DFT results

| formula | space group | theory | result |
|---|---|---|---|
| CsTlMnCl4 | P21/m | r²SCAN+U+rVV10 | shear elastic modulus 5 GPa; E 13 GPa |
| Mg2SnSiN4 | I-42m | DFT-r2SCAN | shear elastic modulus 87 GPa; E 221 GPa |
| Hg3HfSe2Cl6 | P21/c | r²SCAN+rVV10 | shear elastic modulus 10 GPa; E 27 GPa |
| BaGa | R-3m | r²SCAN+rVV10 | shear elastic modulus 10 GPa; E 25 GPa |
| B27 YCu | - | r²SCAN+rVV10 | shear elastic modulus 27 GPa; E 71 GPa |
| La4Te7 | P-42m | r²SCAN+rVV10 | shear elastic modulus 28 GPa |
| ZnAlSbTe | Pmm2 | DFT-r2SCAN | shear elastic modulus 28 GPa; E 71 GPa |
| HfZrTi10 | P-6m2 | DFT-r2SCAN | shear elastic modulus 50 GPa; E 130 GPa |
| Li2HfS3 | C2/m | DFT-r2SCAN | shear elastic modulus 35 GPa; E 87 GPa |
| Tb3GaTe2 | C2/m | DFT-r2SCAN | shear elastic modulus 36 GPa; E 89 GPa |
| ZrNiB4 | Cmmm | DFT-r2SCAN | shear elastic modulus 161 GPa; E 398 GPa |
| RbAuSe | Cmcm | r²SCAN+rVV10 | shear elastic modulus 8 GPa; E 21 GPa |
| L21 Fe2VSi | - | DFT-r2SCAN | shear elastic modulus 131 GPa; E 325 GPa |
| PdGa | P213 | DFT-r2SCAN | shear elastic modulus 56 GPa; E 150 GPa |
| BaHgS2 | Pmc21 | r²SCAN+rVV10 | shear elastic modulus 20 GPa; E 51 GPa |
| ZnSiBi2 | P-4m2 | r²SCAN+rVV10 | shear elastic modulus 22 GPa; E 58 GPa |